compound	space group	theory	CIELAB lightness L*	CIE a*	color parameter b*	chroma (C*$_{ab}$)
NiPrGe$_3$	Cmmm, No. 65	r²SCAN	77	-1	4	4
Rh$_5$RuNi$_2$	I4/mmm, No. 139	r²SCAN	90	0.00	3	3
PrLiGe$_2$	Pnma, No. 62	r²SCAN	73	1	-1	1
AlGaSr$_3$Si$_2$	Imm2, No. 44	r²SCAN	71	-2	0.00	2
Pt$_6$MnHf	P4/mmm, No. 123	r²SCAN	81	-1	-1	1
GaPtSc$_2$	P2$_1$/m, No. 11	r²SCAN	76	3	8	9
PtSe2	Cmcm	r²SCAN	83	1	2	2
Heusler SnCuNi$_2$	-	r²SCAN	72	1	11	11
WNb$_2$SeS$_5$	Cm, No. 8	r2SCAN+rVV10	62	-1	-10	10
Cu$_2$SrAs$_2$	P4/nmm, No. 129	r²SCAN	61	5	-11	12
Rh$_3$La	R-3m, No. 166	r²SCAN	84	2	5	5
In$_4$AuPd$_{15}$	P4/mmm, No. 123	r²SCAN	83	-4	5	7